With DFT (r2SCAN), we obtain for HgAl2SiO6 (C2) a calculated band gap volume deformation potential of -3.84 eV, a pressure derivative of the band gap of 28.4 meV per GPa and a calculated hydrostatic deformation potential of the lowest direct gap (dE_g^dir/dlnV) of -4.66 eV.
Calculations on AlCoO3 (R32) with DFT (r2SCAN) yield a calculated band gap volume deformation potential of -1.64 eV, a pressure derivative of the band gap of 6.1 meV per GPa and a calculated hydrostatic deformation potential of the lowest direct gap (dE_g^dir/dlnV) of -1.83 eV.
With DFT (r2SCAN), we obtain for CuHf3InIr2Sb2 (Imm2) a calculated band gap volume deformation potential of -0.75 eV, a pressure derivative of the band gap of 5.3 meV per GPa and a calculated hydrostatic deformation potential of the lowest direct gap (dE_g^dir/dlnV) of -1.65 eV.
Calculations on AlBeN4PZn (I-4) with DFT (r2SCAN) yield a calculated band gap volume deformation potential of 0.14 eV, a pressure derivative of the band gap of -0.7 meV per GPa and a calculated hydrostatic deformation potential of the lowest direct gap (dE_g^dir/dlnV) of 0.37 eV.